We ran optB88-vdW on tetragonal CrTi₂Mg (space group P4/mmm, no. 123) and found that its heat of formation is 0.04 eV per atom.

When monoclinic SnGeSi₈C₂ (space group Cm, no. 8) is calculated with r2SCAN-L (remark: doubtful: it includes the strain energy of another functional's geometry), the heat of formation is 0.39 eV per atom.

We ran optPBE-vdW on Mg2Al3GaO8 (space group Cm) and found that its heat of formation is -2.92 eV per atom.

We ran SevenNet-0 (machine-learned potential) on tetragonal PdZrTiHf (space group P4mm, no. 99) and found that its heat of formation is -0.37 eV per atom.